DFT results

formula, symmetry, system, functional, remark, result
monoclinic SnSrS2, #11, "(100)-oriented surface, t_film = 8.4 Å", HSE06, -, electron affinity χ 2.84 eV
Ca3Ni2Sn4, C2/m, "(010) surface, 6.8 Å film", BEEF-vdW, -, electron work function 3.87 eV
orthorhombic VMg3O4, #65, "Cr-on-vanadium substitution, 1/4 substitution", r²SCAN+rVV10, -, total spin magnetic moment of the cell 1 Bohr magnetons; largest local spin magnetic moment μ_spin 3.290 Bohr magnetons
tetragonal GaRuZrSc, #99, -, r²SCAN+SOC, -, "near-Fermi-level density of states (DOS, window half-width ≈ 0.2 eV) 0.300 states/eV per atom; average band velocity magnitude at E_F 3.467 10⁵ m/s"
tetragonal Sn4Ag, #125, "(101)-oriented surface, t_film = 6.6 Å", r²SCAN, -, average distance from each atom to its closest neighbor 2.825 angstrom; geometric slab thickness excluding atomic radii 4.750 angstrom; shortest interatomic contact 2.747 angstrom
tetragonal RhMnLaGe2, #119, "Pt-on-Rh substitution, 1/6 substitution", optPBE-vdW, -, "near-Fermi-level density of states (DOS, window half-width ≈ 0.4 eV) 0.758 states/eV per atom; spin polarization P close to the Fermi level 3.21 %; total spin magnetic moment of the cell 0.321 Bohr magnetons; largest local spin magnetic moment μ_spin 2.781 Bohr magnetons"
wolframite-type scandium tantalate, -, -, vdW-DF-cx, doubtful: it includes the strain energy of another functional's geometry, ΔH_f -3.36 eV per atom
orthorhombic PdVTa4, #38, -, LDA, doubtful: it includes the strain energy of another functional's geometry, alloy formation enthalpy from the Cmmm parent compounds V5Pd and Ta5Pd 15.09 meV/atom